a-InGaZnO4 cooled at a rate of 3 × 10¹² K/s, O atom (bonded to 1 In, 1 Ga and 2 Zn at 1.90 to 2.25 Å), defect-free, quenched sample 2; DFT-r2SCAN (remark: such values missed their lab check; a learned potential made the glass); ¹⁷O QCC (C_Q) -2.44 MHz; EFG asymmetry parameter η 0.07